Simulation summary

Within r2SCAN molecular dynamics, the oxygen recoil atom in O$_2$Si (α-quartz prototype, PKA CN = 2 (Si), N = 180 atoms, T = 0 K, v$_0$ along [-0.78 1 -0.22 -0.16], 89° to a PKA→neighbor bond, impact parameter b = 0.8 Å for O 3.5 Å downrange) (remark: this method missed its lab check in oxides; from the kinematics of one head-on collision with a free atom) is found to have a minimum H ion energy to give the threshold recoil (for any lasting damage) of 56.0 eV, a minimum He ion energy to give the threshold recoil (for any lasting damage) of 19.5 eV, a minimum B ion energy to give the threshold recoil (for any lasting damage) of 13.0 eV, a minimum F ion energy to give the threshold recoil (for any lasting damage) of 12.6 eV, a minimum Ar ion energy to give the threshold recoil (for any lasting damage) of 15.3 eV and a minimum As ion energy to give the threshold recoil (for any lasting damage) of 21.6 eV. The aluminum recoil atom in Al$_2$O$_3$ (corundum lattice, primary knock-on atom with 6 bonds to O, 190-atom simulation cell at 0 K, initial velocity along [1 -0.81 -0.19 -0.49], 39° off the direction of a bond partner, impact parameter 0.7 Å for the Al atom 3.1 Å ahead) was studied in r2SCAN molecular dynamics (remark: this method missed its lab check in oxides; from the kinematics of one head-on collision with a free atom), where its minimum H ion energy to give the threshold recoil (for any lasting damage) equals 387 eV, its minimum He ion energy to give the threshold recoil (for any lasting damage) equals 120 eV, its minimum B ion energy to give the threshold recoil (for any lasting damage) equals 65.9 eV, its minimum F ion energy to give the threshold recoil (for any lasting damage) equals 55.5 eV, its minimum Ar ion energy to give the threshold recoil (for any lasting damage) equals 55.9 eV and its minimum As ion energy to give the threshold recoil (for any lasting damage) equals 69.1 eV. Within r2SCAN molecular dynamics, the silicon recoil atom in CSi (P6$_3$mc, no. 186) (4H, [-0.2 -0.8 1 0.35] PKA from one of the symmetry-inequivalent sites, CN = 4 (C), 192-atom box, 0 K, 54° off a NN direction, impact parameter b = 0.7 Å for Si at 4.3 Å downrange) (remark: not checked against measurements; from the kinematics of one head-on collision with a free atom) is found to have a minimum H ion energy to give the threshold recoil (for any lasting damage) of 482 eV, a minimum He ion energy to give the threshold recoil (for any lasting damage) of 148 eV, a minimum B ion energy to give the threshold recoil (for any lasting damage) of 80.4 eV, a minimum F ion energy to give the threshold recoil (for any lasting damage) of 67.0 eV, a minimum Ar ion energy to give the threshold recoil (for any lasting damage) of 66.5 eV and a minimum As ion energy to give the threshold recoil (for any lasting damage) of 81.3 eV. Within r2SCAN molecular dynamics, the silicon recoil atom in N$_4$Si$_3$ (182-atom β-Si$_3$N$_4$-type supercell at 0 K, struck atom bound to 4 nitrogen atoms, momentum transferred roughly 3° off the [10-10] direction and 51° off the direction of a bonded atom, along a line passing 1.1 Å from the silicon atom 2.8 Å further on) (remark: not checked against measurements; from the kinematics of one head-on collision with a free atom) is found to have a minimum H ion energy to give the threshold recoil (for any lasting damage) of 256 eV, a minimum He ion energy to give the threshold recoil (for any lasting damage) of 78.3 eV, a minimum B ion energy to give the threshold recoil (for any lasting damage) of 42.6 eV, a minimum F ion energy to give the threshold recoil (for any lasting damage) of 35.5 eV, a minimum Ar ion energy to give the threshold recoil (for any lasting damage) of 35.3 eV and a minimum As ion energy to give the threshold recoil (for any lasting damage) of 43.1 eV. The carbon recoil atom in C (Fd-3m, no. 227) (184-atom cell, T = 0 K, struck atom bound to 4 C atoms, initial momentum tilted about 3° from [111] and 3° from the direction of a bonding partner, C atom 1.5 Å forward along the recoil axis at a lateral offset of 0.1 Å) was studied in r2SCAN molecular dynamics (remark: not checked against measurements; from the kinematics of one head-on collision with a free atom), where its minimum H ion energy to give the threshold recoil (for any lasting damage) equals 120 eV, its minimum He ion energy to give the threshold recoil (for any lasting damage) equals 45.6 eV, its minimum B ion energy to give the threshold recoil (for any lasting damage) equals 34.3 eV, its minimum F ion energy to give the threshold recoil (for any lasting damage) equals 36.0 eV, its minimum Ar ion energy to give the threshold recoil (for any lasting damage) equals 48.1 eV and its minimum As ion energy to give the threshold recoil (for any lasting damage) equals 71.8 eV.